Simulation summary

Crystal & Symmetry & System & Theory & Remark & Result \\
\hline
Sc$_2$ZnN & Cmcm & (001) facet, 13.3 Å film & HSE12s & - & density of states N(E) averaged over approximately E$_F$ ± 0.2 eV 0.527 states/eV per atom \\
ScPd$_2$Pb & Fm-3m & (110) facet, 9.3 Å film & r²SCAN & - & density of states N(E) averaged over approximately E$_F$ ± 0.2 eV 0.568 states/eV per atom \\
LaPb & I4$_1$/amd & (001) facet, 5.5 Å film & HSE12 & - & density of states N(E) averaged over approximately E$_F$ ± 0.2 eV 0.736 states/eV per atom \\
Zr$_2$RhAu$_6$ & C2/m & (001) facet, 12.5 Å film & r²SCAN & - & density of states N(E) averaged over approximately E$_F$ ± 0.2 eV 0.505 states/eV per atom \\
Sc$_3$AgIn$_2$ & P-3m1 & (10-10) facet, 12.8 Å film & HSEsol & - & density of states N(E) averaged over approximately E$_F$ ± 0.2 eV 0.499 states/eV per atom \\
Ta$_2$Ni$_3$ & P4/nmm & (110) facet, 6.6 Å film & optPBE-vdW & - & density of states N(E) averaged over approximately E$_F$ ± 0.2 eV 0.679 states/eV per atom \\
Mo$_8$Cr & I4/mmm & (110) facet, 13.1 Å film & HSE & - & density of states N(E) averaged over approximately E$_F$ ± 0.2 eV 0.543 states/eV per atom \\
MgScS$_2$ & R-3m & (11-20) facet, 9.0 Å film & HSE & - & density of states N(E) averaged over approximately E$_F$ ± 0.2 eV 0.415 states/eV per atom \\
Sc$_2$Al$_3$Ge$_2$ & C2/m & (100) facet, 14.4 Å film & HISS & - & density of states N(E) averaged over approximately E$_F$ ± 0.2 eV 0.293 states/eV per atom \\
Ag4CuS2 & R-3m & (0001) surface, 14.2 Å film & GGA-PBEsol & - & density of states N(E) averaged over approximately E$_F$ ± 0.2 eV 0.360 states/eV per atom \\
MgRu$_2$Al$_3$ & P4/mmm & (101) facet, 11.7 Å film & r²SCAN+D3(BJ)-ATM+SOC & - & density of states N(E) averaged over approximately E$_F$ ± 0.2 eV 0.428 states/eV per atom \\
Ru$_2$IrSi$_3$ & P4/mmm & (110) facet, 4.2 Å film & HSE & doubtful & density of states N(E) averaged over approximately E$_F$ ± 0.2 eV 0.365 states/eV per atom \\
Ba2SrZn & P4mm & (110) surface, 8.5 Å film & r²SCAN & - & density of states N(E) averaged over approximately E$_F$ ± 0.2 eV 1.255 states/eV per atom \\
CaZnIn$_4$ & - & slab model of the (110) surface, about 13 Å thick (on the ordered crystal's own axes) & r²SCAN & - & density of states N(E) averaged over approximately E$_F$ ± 0.2 eV 0.368 states/eV per atom \\
Sc$_6$Zn$_5$Sn & Cmmm & (010) facet, 14.2 Å film & LDA & - & density of states N(E) averaged over approximately E$_F$ ± 0.2 eV 1.074 states/eV per atom \\
MnFe$_2$PdNi$_2$ & P4mm & - & vdW-DF & - & density of states N(E) averaged over approximately E$_F$ ± 0.2 eV 0.747 states/eV per atom; spin polarization near E$_F$ -50.30 %; largest local magnetic moment (spin contribution) 3.411 μB \\